DFT results

Compound; Symmetry; Theory; Bulk modulus [GPa]; measured
Er3Cu4Ge4; Immm; r2SCAN meta-GGA; 112; -
ScNiCu; Cmcm; r2SCAN meta-GGA; 126; -
Ba6Bi3O; Cmc2_1; r²SCAN+rVV10; 23; -
ordered ZnTe0.2Se0.8; I-4m2; r2SCAN meta-GGA; 62; -
enargite-type copper thiophosphate; -; r2SCAN meta-GGA; 88; -
Gd3Ni7B2; P6_3/mmc; r2SCAN meta-GGA; 143; -
Li3Co2GaO6; C2/m; r²SCAN+U; 155; -
InAs4Te7; P-3m1; r²SCAN+rVV10; 37; -
L21-Ni2TiAl; -; r2SCAN meta-GGA; 181; -
orthorhombic antiperovskite Sr3SiO; -; r²SCAN+rVV10; 52; -
Ti2P; P-62m; r2SCAN meta-GGA; 166; -
RbHfF5; P2_1/c; r²SCAN+rVV10; 59; -
Li2AgAl; F-43m; r2SCAN meta-GGA; 54; -
Sc5TaC4; C2/m; r2SCAN meta-GGA; 132; -
Ag2HgGeSe2S2; C2; r2SCAN meta-GGA; 48; -
Zn3V2O8; Cmce; r²SCAN+rVV10; 135; bulk modulus = 120 GPa (298 K, X-ray diffraction)
Na3BiO4; P2/c; r2SCAN meta-GGA; 69; -
Tl2ThTe3; C2/m; r²SCAN+rVV10; 31; -
La5ZnI4; I4/m; r²SCAN+rVV10; 47; -
Ta2VC3; C2/m; r2SCAN meta-GGA; 295; -
Hf4SiN2; Cmcm; r2SCAN meta-GGA; 201; -
YCu4Be; P-6m2; r2SCAN meta-GGA; 120; -
InSiSe3; P-31m; r²SCAN+rVV10; 33; -
In6Se3S2; R-3m; r²SCAN+rVV10; 43; -
aluminum antimonate; Cmmm; r2SCAN meta-GGA; 226; -
Li2SrAl2Sn2; R-3m; r2SCAN meta-GGA; 43; -
YWN2; P-1; r2SCAN meta-GGA; 257; -
MgHg4Te5; I-4; r2SCAN meta-GGA; 39; -
tristrontium aluminate; I4/mmm; r2SCAN meta-GGA; 134; -
CsAgTe2; C2/m; r²SCAN+rVV10; 20; -
Cs2HfS3; Cmcm; r²SCAN+rVV10; 28; -
NiPtF6; R-3; r2SCAN meta-GGA; 51; -